Calculated properties

We ran r2SCAN meta-GGA on an H atom (of a hydroxyl; nearest O at 0.980 and 1.91 Å; its O has Zn at 1.98 Å (which has 4 O), In at 2.21 Å (3 O)) at interstitial H (charge -1; as a hydroxyl; nearest metals Zn at 2.4 Å, In at 2.5 Å, Zn at 2.6 Å, In at 2.8 Å and In at 3.1 Å) in amorphous In-Zn mixed oxide with a molar In-to-Zn ratio of 2:1 (remark: such values missed their lab check, which had only other elements; a learned potential made the glass; metals trap two of the electrons, and in HSE06 such forms are almost never as stable as charge +1; includes a lasting rearrangement of the glass) and found that its C_Q (e²qQ/h) of ²H is 0.250 MHz and its quadrupolar asymmetry parameter η_Q is 0.04.
We ran r²SCAN on HSE06 geometries on Y on Zr's site next to a vacancy of O in HfZrO4 [Pc] (polar orthorhombic phase, Hf and Zr in alternate (001) planes, charge 0, spin 1/2, on the O site with 1 Hf and 2 Zr at a mean 2.11 Å, about C1 symmetry, nucleus: Hf with 7 O at 2.04 to 2.27 Å, 3.52 Å from the atom with the most spin) (remark: the isotropic part lacks core polarization) and found that its isotropic hyperfine coupling constant of ¹⁷⁷Hf is 18.8 MHz and its ¹⁷⁷Hf anisotropic hyperfine parameter b (A∥ = a + 2b) is 0.61 MHz.
When a tellurium-on-arsenic substitution paired with a vacancy on the arsenic sublattice (Te_As–V_As) in cubic AlAs (charge state 0) is calculated with r2SCAN meta-GGA (remark: leaves out electrons in basins with no nucleus), the Bader charge on a single As atom at 6.1 Å from the defect centre is -1.98 e.
We ran scalar-relativistic ωB97M-V on a free pair of neutral osmium and mercury atoms (lowest electronic state found, head-on collision, vs. center-of-mass energy) (remark: not checked against measurements) and found that its minimum internuclear distance at a collision energy of 300 eV is 1.027 Å, its minimum internuclear distance at a collision energy of 1000 eV is 0.785 Å and its minimum internuclear distance at a collision energy of 3000 eV is 0.592 Å.
When the aqueous PAA + HF oxidation of the Ge–Si bond of Ge(OH)3–SiH3, a SiGe cluster model (3 additional explicit water molecules, 1 M preassociated etchant, stepwise oxidation) is calculated with LC-ωPBE-D3(BJ)/SMD//B3LYP-D4 (remark: this method missed its lab check), the Gibbs energy of the ninth transition state relative to the separated reactants (Ge-O forms, O-O breaks and 3 H transfers, 25 °C) is 74.3 kJ/mol and the product-complex free energy at 25 °C, referenced to the free reactants is -449.1 kJ mol⁻¹.
We ran HSE06-D3(BJ)//r²SCAN+rVV10 with a CCSD(T) cluster correction on the etch step (*Si)2(*SiH)Si• + Br2(g) → (*Si)2(*SiH)SiBr + Br(g) (the dangling bond taking Br from Br2) on H-terminated Si(100)-(2×1) (one H per dimer atom) (1.18 nm² surface cell) (remark: not checked against measurements; its electronic state is in doubt) and found that its desorption energy E_des of the volatile product is 0.32 eV.
We ran r2SCAN meta-GGA on a nitrogen-on-carbon substitution paired with a vacancy on the silicon sublattice (N_C–V_Si) in 4H-SiC (hk configuration, C(h) and Si(k) sites, total magnetic moment 1 μ_B for q = -2 and 0 μ_B for q = -3) (remark: this method missed its lab check) and found that its (2-/3-) triple acceptor level above the valence band is 2.34 eV and its (2-/3-) triple acceptor level below the conduction band is 0.27 eV.
We ran DFT (PBEsol) on substitutional Ti at the Al site of the Σ5 (210)[001] symmetric tilt grain boundary in CsCl-type NiAl (one solute per 0.73 nm² of boundary area) (remark: not checked against measurements) and found that its ΔE_seg for the lowest-energy segregation site, bulk NiAl substitutional reference (negative = attractive) is -0.56 eV.
We ran LAK on r²SCAN geometries on a Ga atom (bonded to 4 O; to 5 O without the defect; 2.03 Å from the defect) at an O vacancy (charge +2; the missing O was bonded to 3 Ga; nearest metals Ga at 1.9 Å, Ga at 1.9 Å, Ga at 2.0 Å, Ga at 3.1 Å and Ga at 3.2 Å) in amorphous Ga2O3 (remark: such values missed their lab check; a learned potential made the glass) and found that its ⁷¹Ga quadrupolar coupling constant C_Q is 16.9 MHz.
We ran r²SCAN-D4//ωB97X-D3(BJ) on the gas-phase reaction HfFI3 + HF → HfF2I2 + HI (remark: the same calculation in ωB97M-V missed its lab check on activation energies) and found that its enthalpy barrier at 298 K with respect to the free reactants on the singlet potential energy surface is -16.6 kJ mol⁻¹.
When a carbon-on-nitrogen substitution paired with a vacancy on the nitrogen sublattice (C_N–V_N) in beta-Si3N4 (first N site 3-coordinate by Si, mean 1.73 Å, second N site 3-coordinate by Si, mean 1.74 Å, spin-only moments 1 μB (charge +1) and 0 μB (charge 0), charge +1 in a higher-lying local minimum) is calculated with HSE06 hybrid DFT (remark: one charge is never the lowest (negative U); such energies were too low in their lab check), the vertical emission energy for radiative electron capture at charge state +1 is 3.77 eV, the E_abs for electron photoemission to the conduction band from q = 0 (vertical) is 5.71 eV, the vertical optical emission energy, defect to valence band, charge 0 before capture is 0.06 eV and the vertical optical ionization energy, hole to the valence band, initial charge state +1 is 1.99 eV.
When the aqueous cleavage of the Si-H bond of Si-H at a corner of a ten-atom cage cut from silicon and capped with H, as on a (111) face (a cluster model of silicon) by water (helped by NH3) (3 further explicit waters, etchant at 1 mol/L, associative path) is calculated with ωB97M-V/SMD//B3LYP-D4 (remark: this method missed its lab check), the activation free energy at 25 °C (largest rise from the reactants or any earlier minimum) is 115.9 kJ mol⁻¹, the log10 of the pseudo-first-order Eyring rate constant per bond in s⁻¹ at 25 °C and 1 mol/L etchant is -7.5 and the log10 of the bimolecular Eyring rate constant per bond (L mol⁻¹ s⁻¹, 25 °C, dilute limit) is -7.5.
When an O atom (bonded to 1 In and 2 Ga at 1.88 to 2.15 Å) in amorphous In-Ga-Zn oxide (In:Ga:Zn = 2:3:1) (defect-free, quenched sample 8) is calculated with HSE06 on r²SCAN geometries (remark: such values missed their lab check; a learned potential made the glass), the ¹⁷O QCC (C_Q) is 5.67 MHz.
We ran r2SCAN meta-GGA on a Ga atom (bonded to 4 O; 3.24 Å from the defect) at interstitial H (charge +1; as a hydroxyl; nearest metals Ga at 2.4 Å, Ga at 2.6 Å, Ga at 2.9 Å, Ga at 2.9 Å and In at 3.1 Å) in amorphous In-Ga mixed oxide with a molar In-to-Ga ratio of 1:5 (remark: such values missed their lab check; a learned potential made the glass; includes a lasting rearrangement of the glass) and found that its ⁷¹Ga quadrupolar coupling constant C_Q is 18.5 MHz and its quadrupolar asymmetry parameter η_Q is 0.55.
We ran HSE06 ΔSCF on a Si atom (bonded to 3 O at 1.60 to 1.97 Å and 1 Si at 2.39 Å; 0.9 Å from the defect's centre; 2.0 Å into the amorphous SiO2 from the interface at the N face (000-1) of GaN) at an O vacancy (charge 0; 2.7 Å into the amorphous SiO2 from the interface at the N face (000-1) of GaN) in a stack of GaN capped with SiO2 on its polar surfaces (remark: atoms' shifts narrowly missed their lab check; one small model of the interface; the frozen core made Si's shifts 12% too large in test molecules) and found that its Si 2p binding energy shift with respect to the same atom without the defect is 0.11 eV.
We ran optB88-vdW//rev-vdW-DF2 on the surface reaction AlH2(CH3)_ads → AlH2_ads + CH3_ads at the Al/Ru-terminated (110) surface of RuAl (remark: the same calculation in rev-vdW-DF2 missed its lab check; the barrier may be far too high, as the path may not begin at the reactant's lowest pose; no saddle, as the path falls straight to the products) and found that its E_max of the proposed path vs. gas-phase reactant is -2.59 eV.
When a surface Mo atom (bonded to 10 Mo, and to C of the adsorbate; level with the adsorbate-free surface's top heavy atom; one of 2 alike) beside intact adsorbed CpH on bare Mo(110) (coverage 0.89 per nm²) is calculated with r²SCAN on r²SCAN+rVV10 geometries, the ground-state QTAIM charge of Mo is 0.12 e and the Q_Bader of Mo (final state, incl. core-hole charge) is -0.33 e.
We ran ωB97M-V without VV10//ωB97X-D3(BJ) on gaseous V(vinyl)4 (name: tetravinylvanadium) (remark: not checked against measurements) and found that its mean static electronic polarisability is 22.1 Å³.
We ran DD-PBE0 on HSE06 geometries on a substitutional indium dopant paired with a substitutional nitrogen dopant (In_Ge–N_Ge) in diamond-cubic Ge [Fd-3m] (at the measured lattice, charge -1, spin 1/2, about C3v symmetry, nucleus: Ge with 4 Ge at 2.45 to 2.46 Å, 8.27 Å from the atom with the most spin, mean of 6 alike) (remark: the cell is far too small for this state; sensitive to the k-mesh; the isotropic part lacks core polarization) and found that its isotropic hyperfine coupling A_iso of the ⁷³Ge nucleus is -14.1 MHz and its anisotropic ⁷³Ge hyperfine coupling constant b (A∥ = a + 2b) is -0.27 MHz.
When O_i near the a-ZrO2/a-SiO2 interface (depth of 0.6 Å in amorphous ZrO2 from interface 1, 2 O neighbor(s) in charge state +2, 2 Si and 1 Zr neighbor(s) in charge state -2) is calculated with HSE06 hybrid DFT (remark: one site in one model; the defect moves or rebonds away from this site), the total spin moment in charge state +1 is 1 μB, the shortest interatomic distance from the O atom to a bonded neighbour, Si, charge state +1 is 1.616 Å, the net atomic charge on the O atom from IAO population analysis, charge state +1 is -0.82 e and the Hirshfeld spin population of the most spin-polarized atom, O, charge state +1 is 0.59 μB.
We ran transition-state theory on rev-vdW-DF2 with r²SCAN+rVV10's prefactor on an isolated In adatom on F-terminated TiN(111) (a full F monolayer in place of the next N layer) (remark: the same calculation in r2SCAN+rVV10 missed its lab check on barriers; an idealized termination; only a scale, as the barrier is under 3 kT) and found that its single-path hopping rate in the most favorable direction at 25 °C is 1.4e+11 s⁻¹, its single-path hopping rate in the most favorable direction at 100 °C is 2.1e+11 s⁻¹, its single-path hopping rate in the most favorable direction at 250 °C is 3.5e+11 s⁻¹ and its single-path hopping rate in the most favorable direction at 400 °C is 4.6e+11 s⁻¹.
When gaseous Ir(acac) (name: (acetylacetonato)iridium) is calculated with G0W0@ωB97X-D3(BJ)//ωB97X-D3(BJ) (remark: not checked against measurements), the binding energy of occupied level 13, counted from the highest, with levels of like energy grouped is 14.9 eV, the binding energy of occupied level 14, counted from the highest, with levels of like energy grouped is 15.1 eV, the binding energy of occupied level 15, counted from the highest, with levels of like energy grouped is 15.4 eV, the binding energy of occupied level 16, counted from the highest, with levels of like energy grouped is 16.4 eV, the binding energy of occupied level 17, counted from the highest, with levels of like energy grouped is 17.1 eV and the binding energy of occupied level 18, counted from the highest, with levels of like energy grouped is 18.4 eV.
We ran r²SCAN ΔSCF on r²SCAN+rVV10 geometries on a C atom (bonded to H and 2 C, and to Rh of the surface; one of 6 alike) of intact adsorbed CoCp2 on bare Rh(111) (coverage 1.01 per nm²) (remark: its lab check passed, but had no case like this; partly dissociated, with a bond stretched by over 18%; includes a rearrangement of the slab) and found that its BE(C 1s) relative to the Fermi edge with single-line experimental calibration is 284.22 eV.
When an Al atom (bonded to 3 O at 1.78 to 1.83 Å and 1 Al at 2.66 Å; 1.5 Å from the defect's centre; 4.7 Å into the amorphous Al2O3 from the interface) at an O vacancy (charge 0; 5.1 Å into the amorphous Al2O3 from the interface) in a stack of a-HfO2/a-Al2O3 stack is calculated with r²SCAN ΔSCF on HSE06 geometries (remark: atoms' shifts narrowly missed their lab check; one small model of the interface; the frozen core made Al's shifts 12% off in test molecules), the Al 2p XPS peak shift toward higher binding energy from the average position inside the amorphous Al2O3 before the defect is introduced is -1.15 eV.